| Crystal | expt. | Theory | Remark | Result |
|---|---|---|---|---|
| ZrSi/ZnSe (110) metal-semiconductor junction | - | r2SCAN with HSE06 band edges | this method failed a lab check: a barrier's change between two contacts on one III–V crystal; this method failed a lab check: a barrier's change between two nitrides or other such compounds on Si or Ge | electron barrier 0.541 eV; hole barrier 1.75 eV |
| Sb (0001)/LaAlO3 (11−20) (rhombohedral perovskite type) stack | - | r2SCAN+rVV10 with HSE06 band edges | - | electron barrier 2.00 eV |
| HfB2 (11-20) deposited on KMgF3 (100) | - | r2SCAN+rVV10 with HSE06 band edges | this method failed a lab check: a barrier's change between two metals on one substrate | electron barrier 3.78 eV; hole barrier 6.02 eV |
| Al (100) deposited on AgIn5Se8 (001), lattice match 2 | - | r2SCAN+rVV10 with HSE06 band edges | this method failed a lab check: a barrier's change between two metals on one substrate | electron barrier -0.219 eV; hole barrier 1.40 eV |
| I41/amd Sn(110) on I4/mmm Ca4As2O(001) | - | r2SCAN+rVV10 with HSE06 band edges | this method failed a lab check: a barrier's change between two metals on one substrate | electron barrier 0.878 eV; hole barrier 0.982 eV |
| TiN (100) deposited on Al5C3N (0001) | - | r2SCAN+rVV10 with HSE06 band edges | this method failed a lab check: a barrier's change between two metals on one substrate | electron barrier 0.461 eV; hole barrier 1.84 eV |
| Ta2N (11-2-1) deposited on InP (110) | - | r2SCAN+rVV10 with HSE06 band edges | this method failed a lab check: a barrier's change between two metals on one substrate | electron barrier 0.260 eV; hole barrier 1.12 eV |
| ZrN (100) deposited on Zn3Mo2O9 (10-2) | - | r2SCAN+rVV10 with HSE06 band edges | this method failed a lab check: a barrier's change between two metals on one substrate | electron barrier 1.01 eV; hole barrier 3.39 eV |
| In(101) on SrMoO4(112) (scheelite structure) | - | r2SCAN+rVV10 with HSE06 band edges | - | electron barrier 0.874 eV |
| Cu (110) deposited on tetragonal ZrO2 (100), lattice match 3 | Cu on ZrO2: Schottky barrier for electrons 3.25 eV (ALD film on (100) Si, internal photoemission) | r2SCAN+rVV10 with HSE06 band edges | this method failed a lab check: a barrier's change between two metals on one substrate | electron barrier 1.49 eV; hole barrier 4.20 eV |
| Pnma PtSi(011) on R-3m RbSmSe2(0001), fit 2 | - | r2SCAN+rVV10 with HSE06 band edges | this method failed a lab check: a barrier's change between two metals on one substrate; 4f levels left out | electron barrier 2.47 eV; hole barrier 0.0409 eV |
| CuSe2 (010) deposited on Zn2SiO4 (11-20) | - | r2SCAN+rVV10 with HSE06 band edges | this method failed a lab check: a barrier's change between two metals on one substrate | electron barrier 2.02 eV; hole barrier 2.83 eV |
| ScAs/InAlAs2 (001) metal-semiconductor junction | - | r2SCAN with HSE06 band edges | this method failed a lab check: a barrier's change between two contacts on one III–V crystal; this method failed a lab check: a barrier's change between two nitrides or other such compounds on Si or Ge | electron barrier 0.772 eV; hole barrier 0.588 eV |
| TaN/AlSb (001) metal-semiconductor junction | - | r2SCAN with HSE06 band edges | this method failed a lab check: a barrier's change between two contacts on one III–V crystal; this method failed a lab check: a barrier's change between two nitrides or other such compounds on Si or Ge | electron barrier 1.12 eV; hole barrier 0.449 eV |
| Cu (111) deposited on Ca3GeO (100), lattice match 2 | - | r2SCAN+rVV10 with HSE06 band edges | this method failed a lab check: a barrier's change between two metals on one substrate | electron barrier 0.862 eV; hole barrier -0.252 eV |
| P63/mcm Zr5Ge3(10-10) on Pnma CaZrO3(100) | - | r2SCAN+rVV10 with HSE06 band edges | this method failed a lab check: a barrier's change between two metals on one substrate | electron barrier 1.06 eV; hole barrier 4.58 eV |
| Be on Ga2AsSb(110) | - | r2SCAN with HSE06 band edges | this method failed a lab check: a barrier's change between two contacts on one III–V crystal; this method failed a lab check: a barrier's change between two nitrides or other such compounds on Si or Ge | electron barrier -0.215 eV; hole barrier 0.626 eV |
| Cu (111)/K-terminated KMgF3 (001) (cubic perovskite type) stack | - | r2SCAN+rVV10 with HSE06 band edges | - | electron barrier 5.63 eV |
| CuPd (110)/SiO2 (100) (rutile structure) stack | - | r2SCAN+rVV10 with HSE06 band edges | - | electron barrier 2.51 eV |
| Ta2N (0001) deposited on InSe (0001) [P6_3/mmc] | - | r2SCAN+rVV10 with HSE06 band edges | this method failed a lab check: a barrier's change between two metals on one substrate | electron barrier 0.585 eV; hole barrier 0.537 eV |
| δ-NbN (100) deposited on LaOS (111) | - | r2SCAN+rVV10 with HSE06 band edges | this method failed a lab check: a barrier's change between two metals on one substrate | electron barrier 0.739 eV; hole barrier 1.77 eV |
| YAg (100) deposited on BaSrTi2O6 (110) [perovskite (100)] | - | r2SCAN+rVV10 with HSE06 band edges | this method failed a lab check: a barrier's change between two metals on one substrate | electron barrier 0.0342 eV; hole barrier 3.27 eV |
| Fd-3m ZrW2(110) on Imma MgB7(011) | - | r2SCAN+rVV10 with HSE06 band edges | this method failed a lab check: a barrier's change between two metals on one substrate | electron barrier 0.736 eV; hole barrier 1.42 eV |
| LaMg (111) deposited on hexagonal MoS2 (0001) | - | r2SCAN+rVV10 with HSE06 band edges | this method failed a lab check: a barrier's change between two metals on one substrate | electron barrier 0.424 eV; hole barrier 1.02 eV |